Computed values

amorphous-phase InGaZnO4, 24 Zn atoms, sample 6, generated by quenching, no defect introduced | r2SCAN meta-GGA (remark: such values missed their lab check; a learned potential made the glass) | mean size of the quadrupole coupling C_Q of ⁶⁷Zn (over all): 21.3 MHz | mean size of the quadrupole coupling C_Q of ⁶⁷Zn (over the 14 bonded to 4 O): 23.2 MHz | mean size of the quadrupole coupling C_Q of ⁶⁷Zn (over the 10 bonded to 5 O): 18.7 MHz